Simulation summary

## (10-15)[1-210] symmetric tilt grain boundary in hcp Ru, uniaxial strain normal to the GB at 0 K (transverse lattice clamped), 60-site supercell, 2.7 Å minimum lateral extent, 12 Å between boundaries, 450 eV cutoff, strain measured from the clean bicrystal
r2SCAN results
distance between the Ru-Ru neighbours that the load stretches most (at the highest stress): 3.78 Å
radius of the largest void, to the nearest nucleus (at the highest stress): 2.3 Å
largest lateral slip between neighbouring atoms (at the highest stress): 0.5 Å